Calculated properties

1. 3C-silicon carbide, magnesium dopant on a silicon site, net spin 2 μB at charge 0 and 1 μB at charge -1: r2SCAN + one-dimensional multiphonon theory with HSE06 coupling (remark: from an extrapolated curve; other routes probably dominate; such values missed their lab check badly, and real capture can be far faster) direct nonradiative multiphonon hole capture cross section at T = 300 K, initial charge state -1 6.3e-15 cm²
2. Sn(NMe2)4 adsorbed on fluorinated bixbyite Y2O3(111), with 3.1 bridging F per nm², coverage 0.52 per nm², intact: r2SCAN+rVV10 surface deformation energy 0.51 eV, E(adsorbate in adsorbed geometry) − E(relaxed free adsorbate) 1.31 eV, adsorbate-slab interaction energy, excluding deformation energies -4.21 eV, E_ads,nl (nonlocal dispersion part of the adsorption energy) -0.95 eV
3. α-alumina, calcium dopant on an aluminum site, charge +1, spin 1, about C1 symmetry, nucleus: Al with 6 O at 1.80 to 2.05 Å, 2.0 Å from the atom with the most spin, mean of 2 alike: HSE aluminum-27 nuclear quadrupole coupling eQV_zz/h 5.21 MHz, quadrupolar asymmetry parameter ηQ 0.27, site spin magnetisation (Voronoi-cell integration) -0.007 electrons, net s-electron spin within the atom's projector augmented-wave sphere -0.002 electrons, p-orbital spin population in the atom's PAW sphere -0.003 electrons, d-projected spin magnetization within the atom's PAW sphere -0.002 electrons
4. aqueous cleavage of the Si-O bond of Si-OH at a corner of the cage Si4O6, whose other corners bear H (a cluster model of SiO2) by HF2⁻, 3 further explicit waters, etchant at 1 mol/L, an alternative to the lowest path found, associative path: PBE0-D3(BJ)/SMD//B3LYP-D4 (remark: this method missed its lab check) Gibbs free energy barrier at 25 °C (largest rise from the reactants or any preceding minimum) 44.1 kJ mol⁻¹
5. gaseous SnCl3(OMe), name: trichloro(methoxo)tin: binary-encounter-Bethe (BEB) theory on G0W0 levels//ωB97X-D3(BJ) (remark: not checked against measurements) rate coefficient for ionization by electron impact (Maxwell–Boltzmann distribution, k_BT_e = 2 eV) 2.5e-16 m³/s, rate coefficient for ionization by electron impact (Maxwell–Boltzmann distribution, k_BT_e = 3 eV) 2.7e-15 m³/s, rate coefficient for ionization by electron impact (Maxwell–Boltzmann distribution, k_BT_e = 5 eV) 2.1e-14 m³/s, rate coefficient for ionization by electron impact (Maxwell–Boltzmann distribution, k_BT_e = 10 eV) 1.2e-13 m³/s
6. 2H-MoTe2 (P63/mmc) with O on 1% of the Te sites (2.6×10²⁰ cm⁻³), bulk layered crystal, periodic array of neutral dopants, at the undoped r2SCAN+rVV10 lattice, no spin-orbit coupling: LAK on r2SCAN+rVV10 geometries (remark: not checked against measurements) VBM shift upon doping, with host-core alignment 0.035 eV, valence-band-edge spectral weight after doping 95 %, O-projected weight of the valence-band edge 1.1 %, conduction-band shift ΔEc relative to the undoped crystal, aligned at the host cores 0.020 eV, conduction-band-edge spectral weight after doping 97 %, percentage contribution of oxygen to the conduction band minimum (CBM) 0.2 %
7. vdW heterojunction of 1L MgCl₂ on 1L ZrS₂ with antiparallel AbC-AcB stacking order, sites lettered from the bottom, anions in capitals, strained to a common lattice: optB86b-vdW (remark: not checked against measurements) interlayer separation measured between the facing planes of atoms 3.046 Å, electrostatic potential difference (vacuum above minus vacuum below) 94.1 mV, interlayer C-mode frequency (rigid-layer approximation) 20.2 cm⁻¹, layer-breathing mode (LBM) frequency for rigid layers 42.2 cm⁻¹
8. MFM capacitor at 0 V (ferroelectric: tetragonal P4mm BaTiO₃ (001), both electrodes: Al (001)), 16 cation planes thick, ending in TiO2 below and BaO above, fcc Al strained to fit the film, started as one domain, polarized away from the top interface, planes counted from the interface that the polarization points away from: r2SCAN+rVV10 (remark: not checked against measurements; an electrode reconstructed) plane-resolved DOS at E = EF in cation plane no. 1 0.020 per eV per cation, plane-resolved DOS at E = EF in cation plane no. 2 0.58 per eV per cation, plane-resolved DOS at E = EF in cation plane no. 3 0.0060 per eV per cation, plane-resolved DOS at E = EF in cation plane no. 4 0.40 per eV per cation, plane-resolved DOS at E = EF in cation plane no. 5 0.0046 per eV per cation, plane-resolved DOS at E = EF in cation plane no. 6 0.34 per eV per cation